Calculated properties

H<sub>2</sub>O adsorbate on NH<sub>2</sub>-modified α-cristobalite SiO<sub>2</sub>(101) (NH<sub>2</sub>: 4.9 nm⁻²), non-dissociative adsorption, θ = 0.61 nm⁻² by r2SCAN+rVV10 (remark: not checked against measurements; the surface is metastable, as it has a lower form) -> adsorption energy (negative if bound) -0.57 eV